Calculated properties

YRuZn (P-6m2) by PET-OMAD-S (machine-learned potential) (remark: without LO-TO splitting) -> highest zone-center phonon frequency 247 cm-1
InZnSr4 (P4/mmm) by GGA-PBEsol -> calculated band gap 0.00 eV